Computed values

Q: What does PET-OMat-S (machine-learned potential) give for kesterite SnZnCuAgSe4?
A: The average volume per atom is 25.5 Å³ per atom.

Q: What does r2SCAN give for TlInS (Cmcm)?
A: The average volume per atom is 28.5 Å³ per atom.

Q: What does B3LYP give for InGa3AlP5 (R3m)?
A: The average volume per atom is 22.2 Å³ per atom.

Q: What does SG4 give for Ag2RbFrTeSe (No. 12)?
A: The average volume per atom is 32.8 Å³ per atom.